compound & system & functional & total magnetic moment per atom [μB per atom] & measured \\
\hline
hexagonal Mn$_3$Ge & +2.4% biaxial strain in the (11-20) plane & DFT-PBEsol & 1.14 & unstrained Mn3Ge (D0_22, I4/mmm): saturation moment per atom 0.23 μB (298 K, composition Mn3.4Ge) \\